Simulation summary

* gas-phase reaction TaEt5 + H2O → TaEt4(OH) + C2H6: CCSD(T)//PBE0-D3(BJ) (remark: not checked against measurements) heat of reaction at 298 K (ΔH, negative if exothermic) -173.4 kJ mol⁻¹
* the gas-phase reaction HCl + Si(OH)3(Si(OH)3) → SiH(OH)3 + SiCl(OH)3, second reactant: a molecular model of an oxygen vacancy, which is an Si-Si bond; surface modeled: silica: CCSD(T)//ωB97X-D3(BJ) (remark: not checked against measurements) heat of reaction ΔH at 298 K -122.1 kJ mol⁻¹
* the gas-phase protolysis IrCp(CO)2 + HI → IrI(CO)2 + CpH: PBE0-D3(BJ)//ωB97X-D3(BJ) (remark: the same calculation in ωB97M-V missed its lab check on transition metals' reaction enthalpies) heat of reaction ΔH at 298 K 73.7 kJ mol⁻¹
* the gas-phase reaction CO → C + O: r2SCAN-D4//PBE0-D3(BJ) (remark: not checked against measurements) ΔH_rxn at 298 K 1058.4 kJ mol⁻¹
* gas-phase reaction Hf(NMe2)4 → HfH(NMe2)3 + MeN=CH2: ωB97M-V//PBE0-D3(BJ) (remark: not checked against measurements) heat of reaction at 298 K (ΔH, negative if exothermic) 186.1 kJ mol⁻¹, reaction free energy at 298 K and 1 bar 139 kJ mol⁻¹, reaction free energy at 500 K and 1 bar 104 kJ mol⁻¹, reaction free energy at 700 K and 1 bar 68 kJ mol⁻¹
* gas-phase reaction SiH3I → SiH2 + HI: PBE0-D3(BJ) heat of reaction at 298 K (ΔH, negative if exothermic) 315.7 kJ mol⁻¹, ΔrS(298 K, 1 bar) 143 J/(mol K)
* gas-phase reaction Sc(iPr)3 → ScH(iPr)2 + propene: CCSD(T)//PBE0-D3(BJ) (remark: not checked against measurements) heat of reaction at 298 K (ΔH, negative if exothermic) 102.6 kJ mol⁻¹
* gas-phase reaction AlH2(SiH3) → AlH + SiH4: PBE0-D3(BJ) (remark: not checked against measurements) heat of reaction at 298 K (ΔH, negative if exothermic) 126.4 kJ mol⁻¹, ΔrS(298 K, 1 bar) 90 J/(mol K)
* gas-phase reaction MoOCl4 + Si(OH)(OSiH3)3 → Mo(OSi(OSiH3)3)(OH)Cl4, second reactant: a molecular model of a lone silanol; surface modeled: silica: PBE0-D3(BJ)//ωB97X-D3(BJ) (remark: not checked against measurements) heat of reaction ΔH at 298 K 13.0 kJ mol⁻¹
* gas-phase reaction Al(CH3CH(CH3)O)(CH3)2 + HOSiH2OSiH2OH → Al(OSiH2OSiH2OH)(CH3)2 + CH3CH(CH3)OH, second reactant: a molecular model of a pair of neighbouring silanols; surface modeled: silica: CCSD(T)//ωB97X-D3(BJ) (remark: not checked against measurements; the new group bends back onto the metal, which a surface may not allow) heat of reaction ΔH at 298 K -83.4 kJ mol⁻¹
* gas-phase reaction TiCl3(OEt) → TiCl3(OH) + C2H4: r2SCAN-D4//PBE0-D3(BJ) (remark: not checked against measurements) heat of reaction at 298 K (ΔH, negative if exothermic) 88.2 kJ mol⁻¹
* gas-phase reaction NHNH → NHN + H: ωB97M(2)//PBE0-D3(BJ) (remark: not checked against measurements) ΔH_rxn at 298 K 261.6 kJ mol⁻¹
* the gas-phase reaction Nb(NtBu)Et3 → Nb(NtBu)HEt2 + C2H4: PBE0-D3(BJ) (remark: not checked against measurements) heat of reaction at 298 K (ΔH, negative if exothermic) 129.3 kJ mol⁻¹, ΔrS(298 K, 1 bar) 129 J/(mol K)
* gas-phase reaction Ru(C2H5)Cp(CO) + B(OH)(OSiH3)2 → RuH(OB(OSiH3)2)(C2H5)Cp(CO), second reactant: a molecular model of boron's hydroxyl; surface modeled: silica: ωB97M-V//ωB97X-D3(BJ) (remark: not checked against measurements; a species has a lower, rearranged form) heat of reaction ΔH at 298 K 30.7 kJ mol⁻¹, ΔG_rxn (100 °C, 1 bar) 100.8 kJ mol⁻¹, ΔG_rxn (200 °C, 1 bar) 120.7 kJ mol⁻¹, ΔG_rxn (300 °C, 1 bar) 140.6 kJ mol⁻¹, ΔG_rxn (400 °C, 1 bar) 160.4 kJ mol⁻¹
* gas-phase reaction Zr(OtBu)4 + H2S → Zr(OtBu)3(SH) + tBuOH: ωB97M(2)//PBE0-D3(BJ) (remark: not checked against measurements) heat of reaction at 298 K (ΔH, negative if exothermic) 38.8 kJ mol⁻¹
* gas-phase reaction Ti(N(CH3)2)4 + Si(OH)(NH2)3 → Ti(OSi(NH2)3)(N(CH3)2)3 + HN(CH3)2, second reactant: a molecular model of a silanol on nitride; surface modeled: silicon nitride: PBE0-D3(BJ)//ωB97X-D3(BJ) (remark: not checked against measurements) heat of reaction ΔH at 298 K -82.1 kJ mol⁻¹
* gas-phase reaction WO2Cl → WOCl + O: CCSD(T)//PBE0-D3(BJ) (remark: not checked against measurements) ΔH_rxn at 298 K 683.6 kJ mol⁻¹
* abstraction GeH4(g) + H(g) → GeH3(g) + H2(g): CCSD(T)//ωB97X-D3(BJ) heat of reaction ΔH at 298 K -74.5 kJ mol⁻¹
* gas-phase reaction TiI4 + HF → TiFI3 + HI: ωB97M-V//PBE0-D3(BJ) (remark: not checked against measurements; unsure, as CCSD(T) disagrees) heat of reaction at 298 K (ΔH, negative if exothermic) -39.7 kJ mol⁻¹, reaction free energy at 298 K and 1 bar -47 kJ mol⁻¹, reaction free energy at 500 K and 1 bar -53 kJ mol⁻¹, reaction free energy at 700 K and 1 bar -59 kJ mol⁻¹
* gas-phase reaction CH3C(NH)NH2 → CH3CN + NH3: RPBE//PBE0-D3(BJ) (remark: not checked against measurements) ΔH_rxn at 298 K 17.3 kJ mol⁻¹
* gas-phase reaction W(NtBu)2(NMe2)2 + NH3 → W(NtBu)2(NH2)(NMe2) + HNMe2: PBE0-D3(BJ) (remark: not checked against measurements) heat of reaction at 298 K (ΔH, negative if exothermic) 13.3 kJ mol⁻¹, ΔrS(298 K, 1 bar) 23 J/(mol K)
* gas-phase reaction Ti(N(CH3)2)2Cl2 → TiH(N(CH3)2)Cl2 + CH3NCH2: rev-vdW-DF2//PBE0-D3(BJ) (remark: not checked against measurements) ΔH_rxn at 298 K 217.1 kJ mol⁻¹
* gas-phase reaction Al(OMe)3 + NH3 → Al(NH2)(OMe)2 + MeOH: r2SCAN-D4//PBE0-D3(BJ) (remark: not checked against measurements) heat of reaction at 298 K (ΔH, negative if exothermic) 43.7 kJ mol⁻¹
* gas-phase reaction Sc(iBu)3 → ScH(iBu)2 + Me2C=CH2: ωB97M(2)//PBE0-D3(BJ) (remark: not checked against measurements) heat of reaction at 298 K (ΔH, negative if exothermic) 106.3 kJ mol⁻¹